HSE06 hybrid DFT predicts that a freestanding sheet of ZrHfS$_{4}$ has a theoretical bandgap of 2.02 eV.

r2SCAN meta-GGA predicts that the (010) facet of Co$_{4}$SiGe$_{3}$ (Cm, no. 8) (3.6 Å film) has a theoretical bandgap of 0.00 eV.

BLYP predicts that the (100) facet of Mo$_{4}$W (C2/m, no. 12) (6.5 Å film) has a theoretical bandgap of 0.00 eV.

HSE06 hybrid DFT predicts that a (001)-oriented film of Cu$_{2}$S (about 8 Å thick, with Ag for the outermost Cu) has a theoretical bandgap of 1.58 eV.

DFT (PBE) gives the (100) facet of MoHfSi (Pnma, no. 62) (13.8 Å film) a theoretical bandgap of 0.00 eV.

DFT (PBE) gives ZrHfSi$_{2}$O$_{8}$ (C222, no. 21) a theoretical bandgap of 3.62 eV.

DFT-LDA gives the (11-20) surface of PbCdSeTe (R3m) (6.5 Å film) a theoretical bandgap of 1.51 eV.

HSE06@PBE predicts that the (11$\bar{2}$0) facet of Sr$_{2}$KAsI$_{2}$ (P$\bar{6}$m2, no. 187) (6.7 Å film) has a theoretical bandgap of 0.79 eV.

PW91 predicts that AlGaSc$_{2}$O$_{6}$ (R3, no. 146) has a theoretical bandgap of 4.44 eV.

HSE06 hybrid DFT predicts that PdRbCsBr$_{3}$Cl$_{3}$ (C2, no. 5) has a theoretical bandgap of 1.53 eV.

PBE0@PBE gives KSn3P3 (Pnma) a theoretical bandgap of 2.19 eV.

HSE06 hybrid DFT predicts that the (100) facet of rutile (TiO$_{2}$) (13.9 Å film) has a theoretical bandgap of 3.72 eV. When bulk TiO2 (rutile, P42/mnm) is measured, the band gap is 3.0 eV (direct).